Calculations on monoclinic In4Al2PAs5 (space group Cm) with SevenNet-l3i5 (machine-learned potential) yield a transverse acoustic velocity v_T in polycrystalline form of 2.340 km s⁻¹ and a Debye temperature derived from elastic moduli of 259.3 K.
With r²SCAN, we obtain for cubic Sc4AlRu3 (space group Im-3m) a transverse acoustic velocity v_T in polycrystalline form of 3.127 km s⁻¹ and a Debye temperature derived from elastic moduli of 404.9 K.
Calculations on Al4PAs2Sb (space group R3m) with GGA-PBE yield a transverse acoustic velocity v_T in polycrystalline form of 3.281 km s⁻¹ and a Debye temperature derived from elastic moduli of 374.1 K.
With SevenNet-0 (machine-learned potential), we obtain for monoclinic Y2TiNiO6 (space group P2_1/c) a transverse acoustic velocity v_T in polycrystalline form of 3.505 km s⁻¹ and a Debye temperature derived from elastic moduli of 517.1 K.
Calculations on Y2GaSc9N12 (space group C2/m) with MACE-MPA-0+D3(BJ) (machine-learned potential) yield a transverse acoustic velocity v_T in polycrystalline form of 5.439 km s⁻¹ and a Debye temperature derived from elastic moduli of 788.5 K.
With MACE-MPA-0 (machine-learned potential), we obtain for monoclinic SiGeAs2O (space group P2_1) a transverse acoustic velocity v_T in polycrystalline form of 2.373 km s⁻¹ and a Debye temperature derived from elastic moduli of 279.1 K.
Calculations on LaSn2Pb (space group P4/mmm) with PET-OMat-S (machine-learned potential) yield a transverse acoustic velocity v_T in polycrystalline form of 1.566 km s⁻¹ and a Debye temperature derived from elastic moduli of 170.2 K.
Calculations on CaIrS2O (space group Cmcm) with SevenNet-l3i5 (machine-learned potential) yield a transverse acoustic velocity v_T in polycrystalline form of 2.219 km s⁻¹ and a Debye temperature derived from elastic moduli of 288.3 K.
Calculations on rhombohedral LaY3Zr4O14 (space group R-3m) with SevenNet-0+D3(BJ) (machine-learned potential) yield a transverse acoustic velocity v_T in polycrystalline form of 3.785 km s⁻¹ and a Debye temperature derived from elastic moduli of 526.8 K.
With GGA-PBEsol, we obtain for orthorhombic Sn3WO8 (space group Immm) a transverse acoustic velocity v_T in polycrystalline form of 3.283 km s⁻¹ and a Debye temperature derived from elastic moduli of 472.5 K.
Calculations on orthorhombic KNa2Cl3 (space group Immm) with WC yield a transverse acoustic velocity v_T in polycrystalline form of 2.381 km s⁻¹ and a Debye temperature derived from elastic moduli of 268.6 K.
Calculations on In3GaN4 (space group P-43m) with r²SCAN yield a transverse acoustic velocity v_T in polycrystalline form of 3.111 km s⁻¹ and a Debye temperature derived from elastic moduli of 425.4 K.
With GGA-PBE, we obtain for cubic ordered InSb0.75P0.25 (space group P-43m) (remark: doubtful) a transverse acoustic velocity v_T in polycrystalline form of 1.700 km s⁻¹ and a Debye temperature derived from elastic moduli of 175.6 K.
Calculations on ScInAl2O6 (space group R3) with SevenNet-l3i5 (machine-learned potential) yield a transverse acoustic velocity v_T in polycrystalline form of 4.294 km s⁻¹ and a Debye temperature derived from elastic moduli of 650.0 K.
Calculations on Ge5C3 (space group P-43m) with GGA-PBE yield a transverse acoustic velocity v_T in polycrystalline form of 4.089 km s⁻¹ and a Debye temperature derived from elastic moduli of 547.0 K.
Calculations on monoclinic Cd2Mg3Zn5Te10 (space group Pm) with PET-OMat-S (machine-learned potential) yield a transverse acoustic velocity v_T in polycrystalline form of 1.829 km s⁻¹ and a Debye temperature derived from elastic moduli of 191.2 K.
With PET-OMAD-S (machine-learned potential), we obtain for monoclinic CsRbCd8As6 (space group P2/m) a transverse acoustic velocity v_T in polycrystalline form of 1.751 km s⁻¹ and a Debye temperature derived from elastic moduli of 193.8 K.
With SevenNet-0 (machine-learned potential), we obtain for tetragonal ZnCdSi2Bi4 (space group I-4) a transverse acoustic velocity v_T in polycrystalline form of 0.936 km s⁻¹ and a Debye temperature derived from elastic moduli of 98.49 K.
With MACE-MPA-0 (machine-learned potential), we obtain for cubic ordered Na1.75Li0.25Se (space group P-43m) a transverse acoustic velocity v_T in polycrystalline form of 2.459 km s⁻¹ and a Debye temperature derived from elastic moduli of 275.4 K.
Calculations on monoclinic Na2Sb2Te3Se (space group Pm) with GGA-PBEsol yield a transverse acoustic velocity v_T in polycrystalline form of 1.865 km s⁻¹ and a Debye temperature derived from elastic moduli of 200.0 K.
With GGA-PBE, we obtain for monoclinic YLuTa2O8 (space group P2) a transverse acoustic velocity v_T in polycrystalline form of 2.322 km s⁻¹, a Debye temperature derived from elastic moduli of 330.8 K and a reciprocal of the direction-averaged inverse hole effective mass of 1.796 m₀.
With MACE-MPA-0 (machine-learned potential), we obtain for monoclinic MgCdSn2Si4O12 (space group C2) a transverse acoustic velocity v_T in polycrystalline form of 3.108 km s⁻¹ and a Debye temperature derived from elastic moduli of 443.1 K.
Calculations on Ti2Cr6CN3 (space group C2) with MACE-MPA-0 (machine-learned potential) yield a transverse acoustic velocity v_T in polycrystalline form of 3.425 km s⁻¹ and a Debye temperature derived from elastic moduli of 525.2 K.
Calculations on monoclinic In4Al2As5N (space group Cm) with PET-MAD-S 1.6 (machine-learned potential) yield a transverse acoustic velocity v_T in polycrystalline form of 2.414 km s⁻¹ and a Debye temperature derived from elastic moduli of 278.9 K.
Calculations on trigonal Sc3CuRu2 (space group P-3m1) with PET-MAD-S 1.6 (machine-learned potential) yield a transverse acoustic velocity v_T in polycrystalline form of 2.665 km s⁻¹ and a Debye temperature derived from elastic moduli of 349.9 K.
Calculations on Mg2SiGeO6 (space group R3) with DFT-LDA yield a transverse acoustic velocity v_T in polycrystalline form of 5.158 km s⁻¹ and a Debye temperature derived from elastic moduli of 818.5 K.
Calculations on orthorhombic InGa3P2As2 (space group Fmm2) with GFN1-xTB (tight binding) yield a transverse acoustic velocity v_T in polycrystalline form of 2.588 km s⁻¹ and a Debye temperature derived from elastic moduli of 299.9 K.
With GGA-PBEsol, we obtain for triclinic Ti2SnGeO8 (space group P-1) a transverse acoustic velocity v_T in polycrystalline form of 4.454 km s⁻¹ and a Debye temperature derived from elastic moduli of 673.4 K.
Calculations on trigonal ZnHg8S3Te6 (space group P31m) with PET-OMat-S (machine-learned potential) yield a transverse acoustic velocity v_T in polycrystalline form of 1.400 km s⁻¹ and a Debye temperature derived from elastic moduli of 146.3 K.
Calculations on cubic FeAg3 (space group Pm-3m) with MACE-MPA-0 (machine-learned potential) (remark: not the ground state) yield a transverse acoustic velocity v_T in polycrystalline form of 1.809 km s⁻¹ and a Debye temperature derived from elastic moduli of 236.7 K.
Calculations on AlInGa2Zn2O8 (space group C2/m) with GGA-PBEsol yield a transverse acoustic velocity v_T in polycrystalline form of 3.658 km s⁻¹ and a Debye temperature derived from elastic moduli of 551.4 K.
Calculations on Ta2NbN5 (space group Cmc21) with MACE-MPA-0 (machine-learned potential) yield a transverse acoustic velocity v_T in polycrystalline form of 3.042 km s⁻¹ and a Debye temperature derived from elastic moduli of 432.4 K.